DFT-r2SCAN predicts that Cs₂Na₂OIBr (I4mm) has a static dielectric constant of 8.0.
PBE0 predicts that NaTlFe₂O₄ (C2) has a calculated smallest direct gap of 4.041 eV and a largest spin moment on one atom of 3.872 μB.
DFT-HSE06 gives BeCu₂GeTeSe₃ (P1) an energy of mixing from BeCu2GeTe4 and BeCu2GeSe4 in the I-4 structure of 14.48 meV/atom.
DFT-HSE06 predicts that Ga₃AlPAs₃ (Pmm2) (+0.75% [010] uniaxial strain) has a calculated band gap of 1.83 eV.
MACE-MPA-0 (machine-learned potential) gives Mg₃Nb₂O₈ (C2/m) (-1.5% [001] uniaxial strain) a lowest optical phonon at the zone centre (negative if imaginary) of 113.9 cm⁻¹.
DFT-PBEsol gives TiMo₂SiC₄ (P3m1) a calculated band gap of 0.00 eV.
DFT-HSE06 gives ZrNbGe2O8 (Immm) (at 5 GPa) (remark: without LO-TO splitting) a highest zone-center phonon of 837 cm⁻¹.
GAM gives ScIrCoIn (F4̄3m) a lowest optical phonon at the zone centre (negative if imaginary) of 164.1 cm⁻¹.